DFT results

amorphous InGaZnO₄ with a low mass density of 5.24 g cm⁻³, H atom (neighbours Zn at 1.60 Å (which has 3 O); nearest O at 2.71 and 2.73 Å) at interstitial H (charge -1; as H on metal; nearest metals Zn at 1.6 Å, Zn at 2.6 Å, Ga at 2.7 Å, Zn at 3.1 Å and In at 3.1 Å)
functional: HSE06 on r2SCAN geometries
remark: such values missed their lab check, which had only other elements; a learned potential made the glass; usually not the lowest form at this charge
quadrupolar coupling C_Q(²H): 0.057 MHz
ηQ: 0.04